First-principles data

- CuIrMg3Y3Zn (space group P3): DFT (LDA) N(E) within ~0.4 eV of E_F 0.787 states/eV per atom
- Ba2Sr6Ca (space group C2/m): optPBE-vdW N(E) within ~0.2 eV of E_F 1.389 states/eV per atom
- BaP2Pd2Sr(11-20) (space group P-3m1), film thickness 6.2 Å: HISS work function 2.85 eV
- AlGaHf(100) (space group P4/nmm), film thickness 9.6 Å: OFR2 (remark: doubtful: it includes the strain energy of another functional's geometry) surface energy 1.78 J/m²